Computed values

* CrV₂O₆ (P1̄): r2SCAN+U hole effective mass mh* at 2° from [001] 2.3 m0, mh at 14° to [100] 5.4 m0
* DyCo(CN)₆ (P6₃/mmc): DFT-r2SCAN (remark: 4f levels left out) pressure coefficient of the band gap dE_g/dP 20.3 meV/GPa, calculated volume deformation potential of the band gap aV -1.15 eV, bulk modulus of elasticity 56.5 GPa
* CdFe₂O₄ spinel ferrite: r2SCAN+U Néel transition temperature 14 K, mean-field estimate of the ordering temperature 36 K, paramagnetic Curie–Weiss temperature -118 K [experimental value: Néel temperature 13 K (spinel), Curie-Weiss temperature -53 K (spinel)]
* TiCu₅Zn₄ (P4/mmm): DFT-r2SCAN avg. Bader charge (Ti) 1.21 e, avg. Bader charge (Cu) -0.37 e, avg. Bader charge (Zn) 0.16 e
* HfSeS (P3m1): r2SCAN+rVV10 electron effective mass in the ab plane 0.44 m0, electron effective mass along c 2.2 m0
* TlNbB2O6 (Pna21): DFT-r2SCAN m*_DOS (electrons) 1.2 m0, conduction-band effective DOS at room temperature 3.2e+19 cm^-3, energy separation between the two lowest conduction bands 0.02 eV, effective mass of holes 2.3 m0, DOS effective mass m*_DOS (holes) 4.0 m0, Nv at room temperature 2e+20 cm^-3
* Ce6B2C3Br3 (P2/m): DFT-r2SCAN absorptive part of the interband relative permittivity at 3 eV 6.5, absorptive part of the interband relative permittivity at 5 eV 5.3
* SrAu₄In (F4̄3m): DFT-r2SCAN absorptive part of the interband relative permittivity at 0.5 eV 18, absorptive part of the interband relative permittivity at 0.75 eV 30, absorptive part of the interband relative permittivity at 1 eV 51, absorptive part of the interband relative permittivity at 1.25 eV 36, absorptive part of the interband relative permittivity at 1.5 eV 28, absorptive part of the interband relative permittivity at 2 eV 17
* CaIn₅O₈ (F4̄3m): DFT-r2SCAN modulus of rigidity 41.5 GPa, modulus of elasticity 113 GPa, Poisson's ratio ν 0.36, density 6.18 g/cm³, bulk modulus of elasticity 139 GPa, universal anisotropy 0.46
* Li₈YO₆ (R3̄): DFT-r2SCAN formation energy from the elements -2.2 eV atom⁻¹
* CsNa₂CrH₆ (Pnnm): DFT-r2SCAN E_hull 35 meV/atom, cohesive energy 2.28 eV atom⁻¹, density 2.77 g/cm³
* RbScGeSe₃ (P2₁/m): DFT-HSE06 calculated minimum direct band gap 1.59 eV, calculated band gap with SOC 1.53 eV
* C₉H₁₅F₆N₃O₃PRe (P2₁): r2SCAN+rVV10 average Bader volume of F 14.4 Å^3
* V₄Ir₅Ga (P4/mmm): DFT-r2SCAN average volume per atom 14 Å^3/atom
* Sr₃ScSb₃ (P2₁/c): r2SCAN+rVV10 avg. Bader charge (Sr) 1.42 e, avg. Bader charge (Sc) 1.48 e, avg. Bader charge (Sb) -1.91 e
* Cu₂InCrO₄ (P3̄m1): r2SCAN+U average Bader volume of Cu 15.7 Å^3, average Bader volume of In 10.9 Å^3, average Bader volume of Cr 8.4 Å^3, average Bader volume of O 11.9 Å^3
* CrMnFeGa (I-4m2): DFT-r2SCAN magnetic moment on the chromium atom -3.16 Bohr magnetons, magnetic moment on the manganese atom 3.30 Bohr magnetons, magnetic moment on the iron atom 2.44 Bohr magnetons, magnetic moment on the gallium atom -0.08 Bohr magnetons
* LiZrPdTl (F4̄3m): DFT-r2SCAN calculated energy gap 0.6 eV
* LaGdTl₆ (P4/mmm): DFT-r2SCAN La 5d projected DOS at the Fermi level (states/eV per La atom) 0.70, La 4f projected DOS at the Fermi level (states/eV per La atom) 0.12, Gd 5d projected DOS at the Fermi level (states/eV per Gd atom) 0.73, Gd 4f projected DOS at the Fermi level (states/eV per Gd atom) 0.061, Tl 6s projected DOS at the Fermi level (states/eV per Tl atom) 0.066, Tl 6p projected DOS at the Fermi level (states/eV per Tl atom) 0.33
* Tl2CoMnCl6 (P-1): r2SCAN+U average Bader volume of Tl 30.1 Å^3, average Bader volume of Co 10.6 Å^3, average Bader volume of Mn 11.0 Å^3, average Bader volume of Cl 27.0 Å^3
* NbV₂Mo (P4/mmm): DFT-r2SCAN absorption cross section per unit volume of a small sphere in water from 400 to 700 nm 10 μm²/μm³, absorption cross section per unit volume of a small sphere in water from 700 to 1350 nm 4.3 μm²/μm³
* ZnIn₂Se₃S (P1): r2SCAN+rVV10 shifted to the HSE06 gap calculated absorption threshold measured from the band-gap energy 0.05 eV, direct-transition absorption onset at α = 10 × 10⁴ cm⁻¹ 3.16 eV, α at 589 nm (direct transitions only) 0.98 per μm, photovoltaic efficiency limit of a 0.5 μm film from direct optical transitions 19.7 %
* Li₂PaS₃ (C2/m): DFT-r2SCAN E_hull 0.0 meV/atom, cohesive energy 4.79 eV atom⁻¹, density 4.57 g/cm³, formation energy with SOC -1.725 eV atom⁻¹
* Ag₄MnGe₂S₇ (Cc): DFT-r2SCAN manganese electric field gradient (Vzz) 2.30 ×10²¹ V/m², manganese electric field gradient (EFG) asymmetry parameter 0.42, Mn quadrupolar coupling magnitude 18.3 MHz, highest NQR transition frequency for Mn 5.33 MHz
* Ba4IrAuI2 (P2/m): r2SCAN+rVV10 R(450 nm) 25 %, R(550 nm) 20 %, R(633 nm) 21 %, R(650 nm) 21 %
* KMnPuTe3 (P21/m): r2SCAN+rVV10 average volume per atom 35 Å^3/atom
* Na₅TlSn₃ (P2₁/c): r2SCAN shifted to the HSE06 gap calculated absorption threshold measured from the band-gap energy 0.25 eV, direct-transition absorption onset at α = 10 × 10⁴ cm⁻¹ 1.11 eV, α at 589 nm (direct transitions only) 68 per μm, photovoltaic efficiency limit of a 0.5 μm film from direct optical transitions 11.8 %
* Tl₂AcPuO₆ (C2/m): r2SCAN+U E_hull 160 meV/atom, density 9.19 g/cm³
* Pd₈Sb₂Te (C2/m): DFT-r2SCAN antimony electric field gradient (Vzz) 4.88 ×10²¹ V/m², antimony electric field gradient (EFG) asymmetry parameter 0.70, Sb quadrupolar coupling magnitude 64.1 MHz, highest NQR transition frequency for Sb 17.8 MHz
* Mg₃Zn₂Sn (P4/mmm): DFT-r2SCAN ρλ figure of merit along the worst transport axis 10.3 ×10⁻¹⁶ Ω m²
* Ca7H12At2 (P-6): DFT-r2SCAN valence-band separation Ev1 − Ev2 0.13 eV
* Na₂Ba₂SrAl₄F₂₀ (P2₁/c): DFT-r2SCAN m*_DOS (electrons) 0.58 m0, conduction-band effective DOS at room temperature 1.1e+19 cm^-3, energy separation between the two lowest conduction bands 0.10 eV, effective mass of holes 23 m0, DOS effective mass m*_DOS (holes) 11 m0, Nv at room temperature 9e+20 cm^-3